First-principles data

Te2As2S [R-3m], sheet, 1 layer by rVV10 => formation enthalpy 0.0 eV/atom
Au5Ag2In6Sb2 [P1], Sn substituting for In (site 4 of 6), 1 in 12 by r2SCAN meta-GGA => lattice constant a 4.533 angstrom, unit-cell parameter b 6.655 angstrom, cell parameter along the c axis 12.41 angstrom, mean dopant–neighbour distance over the 10 closest atoms 3.136 angstrom, volumetric strain based on volume per atom 0.265 %
ClIZr [Cm] by PET-OMat-S+D3(BJ) (machine-learned potential) => arithmetic mean of the Voigt and Reuss shear moduli 15.04 GPa, VRH-averaged elastic modulus E 38.23 GPa, Poisson's ratio (Voigt–Reuss–Hill average) 0.271
BiIn3S6 (010) surface [P2_1/m], 7.7 Å thick film by r2SCAN+SOC (remark: doubtful: it includes the strain energy of another functional's geometry) => surface energy γ 0.4 J/m2
As5Ga4In [Cm], neutral V_As (site 3 of 5), pure-element reservoirs, 30-atom supercell by DFT (PBEsol) (remark: doubtful) => formation energy E_f 2.9 eV
AgGaS4Zn2, film with its surfaces parallel to the (100) planes, film thickness ca. 11 Å, Miller indices {110} in the underlying tetragonal lattice, Te substitution at the outermost S positions by r2SCAN meta-GGA => ionisation energy 5.6 eV
TaIr7 [Fm-3m], neutral H interstitial, 32-atom cell, Ir-rich by r2SCAN+SOC => formation energy E_f 1.0 eV
MnSn2Y6, film with its surfaces parallel to the (10-10) planes, thickness t ≈ 14 Å (ordered-cell indices), Ge substitution at the outermost Sn sites by HSE06 hybrid DFT => magnetic moment 0.0 Bohr magnetons per atom
Co3Zn (110) surface [P4/mmm], 8.9 Å thick film by SOGGA => magnetic moment 1.2 Bohr magnetons per atom
AlGe4Hf2 [P-4m2], Nb_Hf, 1/8 substitution by r2SCAN+SOC => electronic density of states near the Fermi level (within about 0.4 eV) 0.245 states/eV per atom
2H-S2Ta [P6_3/mmc], Sb_S, 1/16 substitution by M11-L (remark: doubtful: the cells may differ in a second way, such as a distortion that only some of them made, so their differences needn't come from the stated change) => electronic density of states near the Fermi level (within about 0.4 eV) 0.621 states/eV per atom
Pb3O4 [Pbam], Ir substituting for Pb (site 1 of 2), 1 in 12 by r2SCAN+rVV10 => ΔE_sub 0.6 eV